First-principles data

Within r2SCAN+rVV10, a shorted MIM capacitor with a wurtzite AlN(0001) layer and SrIrO₃(001) electrodes (SrO termination) (8 cation layers in the film, cubic perovskite-type SrIrO₃ strained to the film's in-plane lattice, sharp-interface monodomain model) (remark: the same calculation in HSE06 missed its lab check; an electrode reconstructed; carriers spilled into the film in r2SCAN+rVV10, so barriers and fields reflect a pinned band edge, not the interface) is found to have an EC − EF at the interface that the polarisation points away from of 5.02 eV, an n-type Schottky barrier with polarisation pointing towards the interface of 1.99 eV, a hole injection barrier at the electrode from which the polarization points away of -0.19 eV and a p-type SBH (polarization into the interface) of 2.83 eV.

Within r2SCAN+rVV10//rev-vdW-DF2, F–H bond cleavage in adsorbed HF, leaving F* and H*, on CoSi₂(111) with Si termination (remark: the same calculation in rev-vdW-DF2 missed its lab check) is found to have an Ea from the adsorbed reactant of 0.28 eV and an apparent activation energy relative to the gas-phase reactant of 0.04 eV.

Within r²SCAN, an O atom (bonded to 4 In; 3.39 Å from the defect) at an O vacancy (charge 0; the missing O was bonded to 3 In and 1 Ga; nearest metals In at 1.9 Å, In at 2.2 Å, In at 2.5 Å, Ga at 3.1 Å and Ga at 3.5 Å) in amorphous InGaO_x (In/Ga = 3/1) (remark: such values missed their lab check; a learned potential made the glass; it may ionize in a larger cell; includes a lasting rearrangement of the glass) is found to have a nuclear quadrupole coupling constant C_Q of ¹⁷O of -2.03 MHz and an asymmetry parameter η of the electric field gradient tensor of 0.48.

The tungsten interstitial in rhombohedral TiZrPb₂O₆ (space group No. 160) was studied in r2SCAN with HSE06 band edges (remark: a lower state may be missing; spin-orbit coupling matters here, and is left out; less sure for a partly filled d or f shell; a charge may not be stable; the host's gap is unsure), where its (0/+1) donor level above the valence band equals 2.94 eV, its (0/+1) donor level below the conduction band equals 0.94 eV, its (−1/0) acceptor level above the valence band equals 3.19 eV and its (−1/0) acceptor level below the conduction band equals 0.69 eV.

Zn(C₂H₅)₂F(ads) → Zn(C₂H₅)₂(ads) + F(ads) on the Ru(0001) surface was studied in r2SCAN+rVV10//rev-vdW-DF2 (remark: the same calculation in rev-vdW-DF2 missed its lab check; only an estimate, as no saddle converged; a reactant or product has no intact minimum; further bonds break past the saddle), where its Ea from the adsorbed reactant equals 0.36 eV.

the ligand redistribution SiH(CH₃)₃(g) + Al(CH₃)₃(g) → Si(CH₃)₄(g) + AlH(CH₃)₂(g) was studied in transition-state theory with Eckart tunneling on CCSD(T)//ωB97X-D3(BJ) (remark: not checked against measurements), where its log₁₀ of the rate coefficient in cm³ molecule⁻¹ s⁻¹ at 100 °C in the high-pressure limit equals -29.1, its log₁₀ of the rate coefficient in cm³ molecule⁻¹ s⁻¹ at 200 °C in the high-pressure limit equals -26.2, its log₁₀ of the rate coefficient in cm³ molecule⁻¹ s⁻¹ at 300 °C in the high-pressure limit equals -24.2 and its log₁₀ of the rate coefficient in cm³ molecule⁻¹ s⁻¹ at 400 °C in the high-pressure limit equals -22.8.

Within HSE06, molybdenum substituting for gallium in GaAs is found to have a most positive thermodynamically stable charge state of 1 e and a minimum stable charge state of -1 e.

Within transition-state theory on rev-vdW-DF2//r2SCAN+rVV10, the reaction HfCl4 → HfCl3* + Cl* (opening one of the surface's Si-O bonds) on α-cristobalite SiO2(101) with 4.9 Si-H per nm² (1.63 nm² cell, gas at 10 Pa) (remark: this method missed its lab check on sticking probabilities; the product can fall back, so it assumes a further step that takes 1 s; with estimated vibrations) is found to have a log10 of the net rate per site in s⁻¹ at 150 °C, ignoring competing reactions of -23.3, a log10 of the net rate per site in s⁻¹ at 250 °C, ignoring competing reactions of -21.5, a log10 of the net rate per site in s⁻¹ at 350 °C, ignoring competing reactions of -20.2 and a log10 of the net rate per site in s⁻¹ at 450 °C, ignoring competing reactions of -19.3.

the gas-phase dissociation Rh(Me-amd)(C2H4) → Rh(C2H4) + Me-amd (Me-amd: N,N'-dimethylacetamidinato) was studied in PBE0-D3(BJ)//ωB97X-D3(BJ) (remark: not checked against measurements), where its BDE at 0 K equals 3.02 eV.

gaseous AlHEt (name: ethylhydridoaluminium) was studied in ωB97M-V without VV10//ωB97X-D3(BJ) (remark: not checked against measurements), where its isotropic static electronic polarizability equals 10.3 Å^3.

the surface step Rh(CH₂CHCH₂)₃* + O* → Rh(CH₂CHCH₂)₂(CH₂CHCH)* + OH* on an Rh(111) slab carrying 5.1 preadsorbed O atoms per nm² (A = 1.57 nm²) was studied in RPBE//rev-vdW-DF2, where its activation barrier from reactants adsorbed at infinite separation equals 0.89 eV.

The superlattice intrinsic stacking fault on (111) in Cu3Au (space group Pm-3m) (with a shift of 1/3[-1-12], under 3% compressive strain along the plane's normal, counting the work against that constant stress) was studied in LDA on r2SCAN geometries (remark: the same calculation in r2SCAN missed its lab check), where its fault energy per unit area equals 90.9 mJ/m².

Within r²SCAN, an In atom (bonded to 6 O; 3.63 Å from the defect) at an O vacancy (charge 0; the missing O was bonded to 3 In; nearest metals In at 1.8 Å, In at 1.8 Å, In at 3.0 Å, In at 3.2 Å and In at 3.5 Å) in amorphous phase of In-Ga-Zn-O with 10:1:1 cation stoichiometry (remark: such values missed their lab check, which had only other elements; a learned potential made the glass) is found to have a ¹¹⁵In quadrupolar coupling constant C_Q of 118 MHz and an asymmetry parameter η of the electric field gradient tensor of 0.83.

Within ωB97M-V/SMD//B3LYP-D4 with no outer waters, the [Zn(C₂H₃N₄)(H₂O)₅]⁺ cation in water (octahedral, singlet, ligand bound by 1 ring N; ligand, in any protonation state: 3-amino-1,2,4-triazole) is found to have a Zn–N(ring) Wiberg bond index of 0.19, a lowest Zn–H2O bond order (Wiberg) of 0.09 and a WBI_max(Zn–OH₂) of 0.12.

an adlayer of SiF on Si-terminated Mo3Si(110) (1.35 nm² cell) was studied in optB88-vdW//rev-vdW-DF2 (remark: not checked against measurements; at best metastable in rev-vdW-DF2), where its adlayer formation energy per adsorbate at 12.6 nm⁻², from HF(g), SiH₄(g) and H₂(g) equals -1.22 eV and its adlayer formation energy per adsorbate at 13.3 nm⁻², from HF(g), SiH₄(g) and H₂(g) equals -1.15 eV.

an isolated pair of neutral Ar and I atoms (lowest electronic state found, head-on collision, by centre-of-mass energy) was studied in scalar-relativistic MP2 (remark: not checked against measurements), where its r_min at 1000 eV equals 0.601 Å and its r_min at 3000 eV equals 0.4051 Å.

Within LAK on r2SCAN geometries, a Ga atom (bonded to 4 O at 1.82 to 1.88 Å) in amorphous Ga-Zn oxide (Ga:Zn = 1:1) (defect-free, quenched sample 2) (remark: such values missed their lab check; a learned potential made the glass) is found to have a ⁷¹Ga quadrupole coupling constant (C_Q) of 14.1 MHz.

Within PBEsol, boron-doped wurtzite Al₀.₇₅Sc₀.₂₅N (8.33% of cation sites) ((0001) thin film, in-plane biaxial strain +2%, one Al₃₂Sc₁₂B₄N₄₈ quasirandom supercell, homogeneous ferroelectric switching along the path through the planar h-BN-like configuration) is found to have a spontaneous polarisation along c, taken as half the switched charge of 107.8 μC/cm2.

a freestanding (111)-oriented HfO₂ thin film 5 cation layers thick, cut from the ferroelectric orthorhombic Pca2_1 phase (c as the polar axis, uptake of 3 H₂O per surface plus transfer of 1 H⁺ from the positive to the negative surface, cell area 45 Å²) was studied in one-shot HSE06 on r2SCAN+rVV10 orbitals and geometries (remark: not checked against measurements), where its surface energy per unit area (mean of both faces, relative to the crystal and free H2O at 0 K) equals 0.1 J/m^2, its E − E_ref (ref.: bulk monoclinic P21/c with isolated H₂O at 0 K) equals 91.9 meV per cation, its polymorph energy of the bulk from which the slab was cut, measured from the monoclinic (P21/c) bulk equals 71.9 meV per cation and its cumulative H₂O adsorption energy per cell on the initially bare film (negative if energetically favoured) equals -7.206 eV.

Within scalar-relativistic ωB97M-V, a pair of neutral O and Y atoms in vacuum (lowest state found, impact parameter b = 0, vs. Ecm) (remark: not checked against measurements) is found to have a r_min at 1000 eV of 0.4303 Å and a r_min at 3000 eV of 0.2796 Å.

Within RPBE//rev-vdW-DF2, isomerization of cyclic CCCHCHCH(ads) to CCHCHCHC(ads) over Al/Ir-terminated IrAl (110) (remark: not checked against measurements) is found to have a reaction energy at infinite separation of the adsorbed species of -0.35 eV.

Within ωB97X-D3(BJ), the pre-reaction complex of the gas-phase insertion NbBr₅ + SiF₂ → Nb(SiBrF₂)Br₄ (spin singlet) is found to have an entropy relative to the separated reactants at 298 K and 1 bar of -157.5 J/(mol K), a Nb–F bond length (additional bond between the reactants) of 2.24 Å, a Mayer bond order of the additional Nb–F bond between the two reactants of 0.27 and a Hirshfeld group charge Q of the atoms originating from the first reactant of 0.09 e.

SnSe₂ on ZrSe₂ (antiparallel heterobilayer, AbC BaC stacking) (atomic planes listed from the bottom, A/B/C for anions, layers strained to share one in-plane unit cell) was studied in HSE06-D3(BJ) on r2SCAN+rVV10 geometries (remark: not checked against measurements), where its potential step ΔV (upper minus lower vacuum) equals -47.3 mV.

Within B3LYP-D4/C-PCM with no outer waters, aqueous-phase [Al(C₂HO₄)(H₂O)₄]2+ (octahedral, singlet, ligand bound by 2 carboxyl O, protonated at carboxyl O; ligand, in any protonation state: oxalate) is found to have a highest normal-mode frequency (harmonic) of 3800 1/cm.